Computed values

With r2SCAN, we obtain for LiFe₆Ge₅ (space group #166) a N(EF) of 0.41 per eV per atom.

With r2SCAN, we obtain for Pd₅Sb₂Se₂ (space group #12) a N(EF) of 0.42 per eV per atom.

Calculations on Y₅Au₂Sn (space group #140) with r2SCAN yield a N(EF) of 0.99 per eV per atom.

With r2SCAN, we obtain for TiNb3Ga4 (space group Pmn21) a N(EF) of 0.40 per eV per atom.

Calculations on Gd₂SbI₂ (space group #164) with r²SCAN+rVV10 yield a N(EF) of 0.35 per eV per atom.

Calculations on Ta₂ReBe₂ (space group #127) with r2SCAN yield a N(EF) of 0.29 per eV per atom.

With r2SCAN, we obtain for Sc2Pd (space group Fd-3m) a N(EF) of 0.73 per eV per atom.

Calculations on Ta₃Mo₈ (space group #12) with r2SCAN yield a N(EF) of 0.47 per eV per atom.

With r2SCAN, we obtain for Co₃Zn₁₀ (space group #42) a N(EF) of 0.31 per eV per atom.

Calculations on CaRhCuSi₂ (space group #119) with r2SCAN yield a N(EF) of 0.49 per eV per atom.

With r2SCAN, we obtain for Y₃Rh₉GeB₂ (space group #164) a N(EF) of 0.55 per eV per atom.

With r2SCAN, we obtain for Zr₂Pd₃Si₄ (space group #64) a N(EF) of 0.37 per eV per atom.

Calculations on TaIrZn (space group Cmcm) with r2SCAN yield a N(EF) of 0.41 per eV per atom.

Calculations on Cu₂Ag₃In₄ (space group #12) with r2SCAN yield a N(EF) of 0.29 per eV per atom.

Calculations on Mn12N5 (space group P-31m) with r2SCAN yield a N(EF) of 0.44 per eV per atom.

Calculations on Ba5CaAu3 (space group P2/m) with r2SCAN yield a N(EF) of 0.75 per eV per atom.